Calculated properties

Task: estimate the GGA-PBEsol result for NaScPb₂O₆ (R3, rhombohedral) (remark: doubtful).
Answer: hole eff. mass (directional harmonic avg.) 3.241 m₀

Q: What does GGA-PBEsol give for Na2LiInCl6 (R3) (remark: doubtful)?
A: The hole eff. mass (directional harmonic avg.) is 4.365 m₀.

Q: What does r²SCAN give for beta-Co₂As₂O₇ (remark: doubtful)?
A: The hole eff. mass (directional harmonic avg.) is 4.956 m₀.

Q: What does r²SCAN give for Bi₅SbWO₁₂ (P1, triclinic)?
A: The hole eff. mass (directional harmonic avg.) is 1.095 m₀, the maximum zone-centre vibrational frequency of the computational cell is 829.2 1/cm and the enthalpy of mixing ΔH_mix from the R3̄ end members Bi₆WO₁₂ and Sb₆WO₁₂ is -2.711 meV atom⁻¹.

Q: What does r²SCAN give for Cd4HgSeTe4 (R3m)?
A: The hole eff. mass (directional harmonic avg.) is 0.132 m₀.

Q: What does r²SCAN+D3(BJ) give for Cs₃RbN₆Cl₂ (P4, tetragonal) (remark: doubtful)?
A: The hole eff. mass (directional harmonic avg.) is 2.739 m₀.

Task: estimate the GGA-PBEsol result for CsCaSb (P4/nmm).
Answer: hole eff. mass (directional harmonic avg.) 2.526 m₀, Hill shear modulus 9.56 GPa, isotropic Young's modulus in the Voigt–Reuss–Hill (VRH) scheme 24.50 GPa, elastic stiffness constant C11 37.92 GPa and elastic stiffness constant C12 6.30 GPa

Q: What does GGA-PBEsol give for RbKAgTiOF5 (Imm2) (remark: doubtful)?
A: The hole eff. mass (directional harmonic avg.) is 1.528 m₀.

Task: estimate the HSE result for ordered KI₁.₅Br₀.₅ (C2/m, monoclinic) (remark: doubtful).
Answer: hole eff. mass (directional harmonic avg.) 1.072 m₀

Q: What does r²SCAN+SOC give for MgZnSn2As4 (I-4)?
A: The hole eff. mass (directional harmonic avg.) is 0.125 m₀.

Task: estimate the r²SCAN-L result for LiCuP₂ (C2/m, monoclinic) (remark: doubtful: the gap is so narrow that the bands may be inverted).
Answer: hole eff. mass (directional harmonic avg.) 0.476 m₀

Task: estimate the AK13 result for AuAlS2 (R-3m).
Answer: hole eff. mass (directional harmonic avg.) 0.754 m₀